Computed values

MgMnZn2N (P4/mmm) / LAK (remark: not the ground state; doubtful) / V/N 15 Å^3/atom
rhombohedral ZnMgCu<sub>7</sub>Ca<sub>3</sub> (R3m, #160) / PET-OMat-S (machine-learned potential) / V/N 17 Å^3/atom
WLuBa2O6 (P4/mmm, #123), ε_[100] = -2%, uniaxial / r2SCAN meta-GGA / V/N 15 Å^3/atom
orthorhombic SnAl<sub>5</sub>Pd<sub>3</sub>Ru<sub>3</sub> (Cmm2, #35), biaxial ε<sub>∥</sub> = +0.5%, (001) plane / DFT (PBEsol) / V/N 14 Å^3/atom
LiNi2IO6 (R3) / DFT (PBEsol) / V/N 10 Å^3/atom
ZnAl2SnO6 (R3) / HSE06 hybrid DFT / V/N 10 Å^3/atom
rhombohedral Al<sub>3</sub>GaNb<sub>2</sub> (R-3m, #166) / r2SCAN meta-GGA / V/N 16 Å^3/atom
LaFeGa3 (I4mm) / r2SCAN meta-GGA / V/N 19 Å^3/atom
chalcopyrite MgSiAs2 (I-42d) / PBEsol+D3(BJ) / V/N 23 Å^3/atom
tetragonal Co<sub>2</sub>RuMgC (P4/mmm, #123), biaxial ε<sub>∥</sub> = -3%, (001) plane / DFT (PBEsol) / V/N 11 Å^3/atom
orthorhombic MoW<sub>3</sub>O<sub>12</sub> (Pmmm, #47), biaxial ε<sub>∥</sub> = -0.8%, (010) plane / PET-MAD-S 1.6 (machine-learned potential) / V/N 14 Å^3/atom
orthorhombic RuTiZrPb<sub>3</sub>O<sub>9</sub> (Amm2, #38) / MACE-MPA-0 (machine-learned potential) / V/N 14 Å^3/atom